First-principles data

formula	symmetry	system	method	remark	result
IGZO	#10	W(In)–Li(Zn), Ga and Zn ordered in rows, charge +2, on the In site with 6 O at 2.15 to 2.21 Å, atom: O with 1 W at 1.84 Å, 1 Li at 2.22 Å and 2 In at 2.29 to 2.42 Å, 1.8 Å from the defect	PBEsol ΔSCF on r2SCAN geometries	such values missed their lab check	O 1s BE shift referenced to the same crystallographic site in the pristine host 1.13 eV; O 1s core-level binding energy shift relative to the average over O sites in the perfect crystal 0.89 eV
wurtzite ZnO	P63mc	In on Zn's site next to a vacancy of Zn, charge -1, atom: O with 3 Zn at 1.88 to 1.89 Å, 2.1 Å from the defect	r2SCAN ΔSCF	such values missed their lab check	O 1s core-level shift (CLS) referenced to the ideal bulk crystal -1.53 eV; initial-state O 1s binding-energy shift with respect to the pristine crystal -1.58 eV; ΔE_B(O 1s) due to final-state effects (vs. the pristine host) 0.05 eV
bare Mo(110)	-	O atom (bonded to C, and to 2 Mo of the surface) of intact adsorbed CF3COOH, coverage 0.89 per nm²	r2SCAN ΔSCF on r2SCAN+rVV10 geometries	not checked against measurements	O 1s core-level shift (CLS) from O bound to C in gas-phase CF3COOH after conversion to the vacuum scale by adding the adsorbate-free surface's work function -3.41 eV; initial-state contribution to the O 1s core-level shift relative to O bonded to C in gas-phase CF3COOH, with the work function of the adsorbate-free surface added 0.65 eV; final-state relaxation contribution to the O 1s chemical shift from oxygen bonded to carbon in the free CF3COOH molecule, vacuum-referenced by adding the adsorbate-free surface's work function -4.06 eV
baddeleyite-type hafnia	-	Sn(Hf)–Sn(Hf), charge 0, atom: O with 2 Sn at 2.04 to 2.11 Å and 1 Hf at 2.07 Å, 2.0 Å from the defect	HSE06 ΔSCF on r2SCAN geometries	such values missed their lab check	O 1s BE shift referenced to the same crystallographic site in the pristine host 0.08 eV; O 1s core-level binding energy shift relative to the average over O sites in the perfect crystal -0.18 eV
α-cristobalite SiO2 (101) with silanol number α_OH = 4.9 nm⁻² (single silanols)	-	O atom (in Cl3H2HfO3Ti; bonded to H, Hf and Ti) of the adsorbed product of the step Hf-O-H* + TiCl4 → Hf-O-TiCl3* + HCl (earlier: HfCl4 binds at O-H and loses Cl as HCl, then H2O replaces the grafted group's Cl with OH, releasing HCl (three times)), surface coverage 0.61 nm⁻²	HSE06 ΔSCF on r2SCAN+rVV10 geometries	not checked against measurements; the product may have lower forms	XPS chemical shift of O 1s vs. O bonded to 2 H in H2O(g) -1.61 eV
all-amorphous Al2O3-on-InGaZn4O7 stack	-	O atom (bonded to 1 Si at 1.65 Å and 2 Zn at 2.05 to 2.09 Å; bonded to the added Si; 1.5 Å into the amorphous InGaZn4O7 from the interface) at Si on Zn's site with added H (charge +3; 2.3 Å into the amorphous InGaZn4O7 from the interface) in a stack	r2SCAN ΔSCF on HSE06 geometries	atoms' shifts narrowly missed their lab check; one small model of the interface; includes a wider rearrangement of the stack	O 1s binding energy shift relative to the average inside the defect-free amorphous InGaZn4O7 1.59 eV
(2×2)-O/Ru(0001) (0.25 ML, hcp hollow)	-	O atom (bonded to C, and to Ru of the surface) of intact adsorbed COS, surface coverage 0.99 nm⁻²	PBEsol ΔSCF on r2SCAN+rVV10 geometries	not checked against measurements; partly dissociated, with a bond stretched by over 18%; at best metastable, as a reacted form is lower	O 1s core-level shift (CLS) from O bound to C in gas-phase COS after conversion to the vacuum scale by adding the adsorbate-free surface's work function -4.42 eV
amorphous In2O3 (a-In2O3)	-	O atom (of a hydroxyl; neighbours In at 2.20 Å (which has 4 O), In at 2.50 Å (6 O), In at 2.52 Å (6 O); H at 0.993 Å; 0.99 Å from the defect) at interstitial H (charge -1; as a hydroxyl; nearest metals In at 2.3 Å, In at 2.6 Å, In at 2.7 Å, In at 2.8 Å and In at 3.0 Å)	LAK ΔSCF on r2SCAN geometries	a learned potential made the glass; it may ionize in a larger cell; metals trap two of the electrons, and in HSE06 such forms are almost never as stable as charge +1; includes a lasting rearrangement of the glass; without the cell's charged background, about 0.2 eV higher per unit of positive charge	ΔBE(O 1s) relative to the O mean in the defect-free film 1.05 eV
ordered Hf0.5Zr0.5O2	#7	V(O)–Al(Zr), polar orthorhombic phase, Hf and Zr in alternate (001) planes, charge -1, on the O site with 2 Hf at 2.12 to 2.24 Å and 2 Zr at 2.15 to 2.26 Å, atom: O with 1 Al at 1.94 Å, 2 Hf at 2.05 to 2.24 Å and 1 Zr at 2.59 Å, 1.9 Å from the defect	r2SCAN ΔSCF	such values missed their lab check	O 1s BE shift referenced to the same crystallographic site in the pristine host -0.52 eV; O 1s core-level binding energy shift relative to the average over O sites in the perfect crystal -0.31 eV; initial-state term of ΔE_B(O 1s) (defective minus perfect crystal, same site) -0.56 eV; final-state contribution to the O 1s core-level shift relative to the same site in the perfect crystal 0.04 eV
amorphous Al2O3 on amorphous InGaZnO4	-	O atom (bonded to 1 H at 1.00 Å, 1 Sn at 1.97 Å and 1 Zn at 2.03 Å; bonded to the added H and Sn; 0.6 Å into the amorphous InGaZnO4 from the interface) at Sn on Ga's site with added H (charge +2; 0.5 Å into the amorphous InGaZnO4 from the interface) in a stack	r2SCAN ΔSCF on HSE06 geometries	atoms' shifts narrowly missed their lab check; one small model of the interface; includes a wider rearrangement of the stack; atoms move off their sites	O 1s binding energy shift relative to the average inside the defect-free amorphous InGaZnO4 1.62 eV
Al2O3 on In0.5Ga0.5As(110)	-	O atom (bonded to 3 Al at 1.71 to 1.85 Å; 5.3 Å into the amorphous Al2O3 from the interface) in a stack	r2SCAN ΔSCF on HSE06 geometries	atoms' shifts narrowly missed their lab check; one small model of the interface; the alloy is an ordered stand-in	O 1s binding energy shift relative to the average inside the amorphous Al2O3 -0.06 eV
SiO2 layer on the (110) surface of silicon	-	O atom (bonded to 2 Si at 1.61 Å with an angle of 142°; 4.1 Å from the defect's centre; 3.6 Å into the amorphous SiO2 from the interface) at a Si dangling bond (backed by three O) (charge 0; spin moment 1 μB; 4.3 Å into the amorphous SiO2 from the interface) in a stack	PBEsol ΔSCF on HSE06 geometries	atoms' shifts narrowly missed their lab check; one small model of the interface; the mean of any spin-split line	O 1s binding energy shift relative to the average inside the defect-free amorphous SiO2 -0.14 eV
4H-SiC(000-1), with one H on each top C atom	-	O atom (in OH; bonded to H, and to C of the surface) of reacted atomic O (turned into OH (with H from the slab, on C)), coverage 1.02 per nm²	r2SCAN ΔSCF on r2SCAN+rVV10 geometries	not checked against measurements; other products may be lower	XPS chemical shift of O 1s vs. O bonded to 2 H in H2O(g) -3.84 eV; O 1s initial-state shift vs. O bound to 2 H in H2O(g) -0.45 eV; electronic relaxation part of the oxygen 1s XPS shift, referenced to O attached to 2 H in H2O vapour -3.39 eV
amorphous phase of In-Ga-Zn-O with 4:2:3 cation stoichiometry	-	O atom (of those within 4 Å) whose 1s level changes most at an O vacancy holding one H (charge -1; with two electrons trapped on metals)	HSE06 ΔSCF on r2SCAN geometries	not checked against measurements; a learned potential made the glass; without the cell's charged background, about 0.2 eV higher per unit of positive charge; most sites may ionize in a larger cell; some sites include a lasting rearrangement of the glass; most sites are probably less stable than at charge +1	O 1s BE shift vs. the defect-free film's O mean (average of 15 sites) -0.59 eV; shift in O 1s core-electron binding energy (ΔCEBE) from the O average of the film without defects, minimum of 15 sites -1.75 eV; O 1s core-level shift (CLS) from the mean O 1s BE of the defect-free film, maximum across 15 sites 0.59 eV
all-amorphous HfO2-on-InGaZnO4 stack	-	O atom (bonded to 3 Ga at 1.87 to 1.92 Å; 3.0 Å from the defect's centre; 4.6 Å into the amorphous InGaZnO4 from the interface) at an O vacancy (charge +2; 6.5 Å into the amorphous InGaZnO4 from the interface) in a stack	HSE06 ΔSCF	atoms' shifts narrowly missed their lab check; one small model of the interface	O 1s BE shift vs. the same atom without the defect 0.26 eV
amorphous SiO2 layer on beta-Ga2O3(-201)	-	O atom (bonded to 3 Ga at 1.81 to 1.94 Å; 1.7 Å into the β-Ga2O3 from the interface) in a stack	r2SCAN ΔSCF on HSE06 geometries	atoms' shifts narrowly missed their lab check; one small model of the interface	O 1s BE shift vs. the mean BE inside β-Ga2O3 -0.30 eV
monoclinic zirconium dioxide	#14	Al(Zr), charge -1, atom: O with 3 Zr at 2.06 to 2.12 Å, 2.8 Å from the defect	r2SCAN ΔSCF	such values missed their lab check	O 1s BE shift referenced to the same crystallographic site in the pristine host -0.78 eV; O 1s core-level binding energy shift relative to the average over O sites in the perfect crystal -0.56 eV; initial-state term of ΔE_B(O 1s) (defective minus perfect crystal, same site) -0.80 eV; final-state contribution to the O 1s core-level shift relative to the same site in the perfect crystal 0.02 eV
amorphous phase of In-Ga-Zn-O with 1:1:2 cation stoichiometry	-	O atom (neighbours Ga at 1.82 Å (which has 4 O), Zn at 1.89 Å (4 O), Zn at 2.03 Å (4 O)), quenched, defect-free, sample ID 3	HSE06 ΔSCF on r2SCAN geometries	not checked against measurements; a learned potential made the glass	ΔBE(O 1s) relative to the O mean in the defect-free film -0.58 eV
amorphous phase of In-Ga-Zn-O with 1:2:1 cation stoichiometry	-	O atom (neighbours Ga at 1.83 Å (which has 4 O), Zn at 1.89 Å (4 O), In at 2.05 Å (5 O)), quenched, defect-free, sample ID 2	r2SCAN ΔSCF	not checked against measurements; a learned potential made the glass	ΔBE(O 1s) relative to the O mean in the defect-free film 0.04 eV
amorphous indium gallium oxide with an atomic In:Ga ratio of 2:1	-	O atom (of a hydroxyl; neighbours Ga at 1.97 Å (which has 4 O), In at 2.32 Å (4 O), In at 2.41 Å (6 O); H at 1.006 Å; 1.01 Å from the defect) at interstitial H (charge -1; as a hydroxyl; nearest metals Ga at 2.4 Å, In at 2.4 Å, Ga at 2.4 Å, In at 2.7 Å and Ga at 2.7 Å)	LAK ΔSCF on r2SCAN geometries	a learned potential made the glass; the structure isn't a minimum in HSE06; metals trap two of the electrons, and in HSE06 such forms are almost never as stable as charge +1; without the cell's charged background, about 0.2 eV higher per unit of positive charge	ΔBE(O 1s) relative to the O mean in the defect-free film 2.15 eV
sapphire (aluminum oxide)	-	C(i), charge +4, atom: O with 1 C at 1.43 Å and 3 Al at 1.93 to 2.16 Å, 1.4 Å from the defect	r2SCAN ΔSCF	such values missed their lab check; metastable, as the same atoms form a lower defect	O 1s core-level shift (CLS) referenced to the ideal bulk crystal 3.68 eV; initial-state O 1s binding-energy shift with respect to the pristine crystal 3.86 eV; ΔE_B(O 1s) due to final-state effects (vs. the pristine host) -0.18 eV
layer of (100)-oriented o-HfO2 with an amorphous SiO2 underlayer	-	mean line of the regular O atoms inside the amorphous SiO2 in a stack	r2SCAN ΔSCF on HSE06 geometries	one small model of the interface; includes this model's interface dipole	ΔE_B(O 1s) relative to the average in the orthorhombic HfO2 interior 1.85 eV